Simulation summary

crystal & system & theory & largest Cl–W–N bond angle [°] \\
\hline
gaseous WCl5(NMe3)⁻ & triplet, anion of: pentachloro(trimethylamine)tungsten & ωB97X-D3(BJ) & 176 \\
gaseous WCl5(NHtBu) & name: (tert-butylamido)pentachlorotungsten & ωB97X-D3(BJ) & 170 \\